Simulation summary

At the PBEsol on HSE06 geometries level, Sc_Ga–N_i in gallium nitride (charge 0, spin 1/2, about C1 symmetry, nucleus: Ga with 4 N at 1.91 to 1.96 Å, 4.39 Å from the atom with the most spin) (remark: the isotropic part lacks core polarization) shows a ⁶⁹Ga isotropic hyperfine coupling of 16.4 MHz and a ⁶⁹Ga anisotropic hyperfine parameter b (A∥ = a + 2b) of 1.85 MHz.
According to r²SCAN on HSE06 geometries, S_O–S_O in monoclinic gallium oxide (charge +1, spin 1/2, on the O site with 3 Ga at a mean 1.91 Å and the O site with 3 Ga at a mean 1.91 Å, about Ci symmetry, nucleus: Ga with 3 O at 1.81 to 1.83 Å and 1 S at 2.22 Å, 2.22 Å from the atom with the most spin, mean of 2 alike) (remark: this charge is never the stable one; the isotropic part lacks core polarization; in a test radical the isotropic part was over 25% off the all-electron value) has a ⁶⁹Ga isotropic hyperfine coupling of -31.2 MHz and a ⁶⁹Ga anisotropic hyperfine parameter b (A∥ = a + 2b) of -1.70 MHz.